Task: estimate the r2SCAN meta-GGA result for Sc₃FeGe₃ [C2/m] (remark: metallic, and in good metals electrons carry most of the heat).
Answer: B/G ratio 1.55, longitudinal sound velocity 5.85 km/s, sound velocity vT (shear mode) 3.45 km/s, Debye sound velocity vD 3.82 km/s, T_Debye 434 K and minimum lattice thermal conductivity κ_min 1.0 W/m·K

Task: estimate the r²SCAN+rVV10 result for Y₆RuI₁₀ [P-1].
Answer: B/G ratio 1.48, longitudinal sound velocity 2.81 km/s, sound velocity vT (shear mode) 1.67 km/s, Debye sound velocity vD 1.85 km/s, T_Debye 166 K and minimum lattice thermal conductivity κ_min 0.31 W/m·K

Q: What does r2SCAN meta-GGA give for ScSnF₇ [P2₁]?
A: The B/G ratio is 1.02, the longitudinal sound velocity is 4.68 km/s, the sound velocity vT (shear mode) is 3.05 km/s, the Debye sound velocity vD is 3.34 km/s, the T_Debye is 421 K and the minimum lattice thermal conductivity κ_min is 1.1 W/m·K.

Q: What does r2SCAN meta-GGA give for beta-calcium metasilicate [P-1]?
A: The B/G ratio is 2.02, the longitudinal sound velocity is 7.65 km/s, the sound velocity vT (shear mode) is 4.18 km/s, the Debye sound velocity vD is 4.66 km/s, the T_Debye is 586 K and the minimum lattice thermal conductivity κ_min is 1.6 W/m·K.
In experiments on it, the longitudinal speed of sound is 7.48 km/s (wollastonite), the transverse speed of sound is 4.26 km/s (wollastonite) and the Debye temperature is 594 K (wollastonite, from elastic constants).

Task: estimate the r²SCAN+rVV10 result for C7H5O2I [P21].
Answer: B/G ratio 2.70, longitudinal sound velocity 2.98 km/s, sound velocity vT (shear mode) 1.48 km/s, Debye sound velocity vD 1.67 km/s, T_Debye 220 K and minimum lattice thermal conductivity κ_min 0.65 W/m·K

Q: What does r2SCAN meta-GGA give for La₄Pd₅Au₂ [P2/m] (remark: metallic, and in good metals electrons carry most of the heat)?
A: The B/G ratio is 3.53, the longitudinal sound velocity is 3.57 km/s, the sound velocity vT (shear mode) is 1.62 km/s, the Debye sound velocity vD is 1.83 km/s, the T_Debye is 191 K and the minimum lattice thermal conductivity κ_min is 0.47 W/m·K.

Task: estimate the r2SCAN meta-GGA result for Na4CaSi2Se6 [C2].
Answer: B/G ratio 1.50, longitudinal sound velocity 3.92 km/s, sound velocity vT (shear mode) 2.33 km/s, Debye sound velocity vD 2.58 km/s, T_Debye 263 K and minimum lattice thermal conductivity κ_min 0.56 W/m·K

Task: estimate the r2SCAN meta-GGA result for Ba₃Cu₂Ge₄ [C2/m] (remark: metallic, and in good metals electrons carry most of the heat).
Answer: B/G ratio 1.64, longitudinal sound velocity 3.99 km/s, sound velocity vT (shear mode) 2.31 km/s, Debye sound velocity vD 2.56 km/s, T_Debye 256 K and minimum lattice thermal conductivity κ_min 0.54 W/m·K

Task: estimate the r2SCAN meta-GGA result for LiCa₂SiN₃ [P2₁/c].
Answer: B/G ratio 1.74, longitudinal sound velocity 6.85 km/s, sound velocity vT (shear mode) 3.91 km/s, Debye sound velocity vD 4.34 km/s, T_Debye 556 K and minimum lattice thermal conductivity κ_min 1.5 W/m·K

Task: estimate the r2SCAN meta-GGA result for Sc₂Fe₃Ge [P6₃/mmc] (remark: metallic, and in good metals electrons carry most of the heat).
Answer: B/G ratio 1.44, longitudinal sound velocity 6.17 km/s, sound velocity vT (shear mode) 3.71 km/s, Debye sound velocity vD 4.10 km/s, T_Debye 495 K and minimum lattice thermal conductivity κ_min 1.2 W/m·K

Task: estimate the r2SCAN meta-GGA result for Ta₂VW₅ [I4/mmm] (remark: metallic, and in good metals electrons carry most of the heat).
Answer: B/G ratio 2.69, longitudinal sound velocity 4.87 km/s, sound velocity vT (shear mode) 2.43 km/s, Debye sound velocity vD 2.72 km/s, T_Debye 322 K and minimum lattice thermal conductivity κ_min 0.85 W/m·K

Task: estimate the r2SCAN meta-GGA result for Nb₄InSnC₂ [P-6m2] (remark: metallic, and in good metals electrons carry most of the heat).
Answer: B/G ratio 1.85, longitudinal sound velocity 5.95 km/s, sound velocity vT (shear mode) 3.34 km/s, Debye sound velocity vD 3.71 km/s, T_Debye 440 K and minimum lattice thermal conductivity κ_min 1.1 W/m·K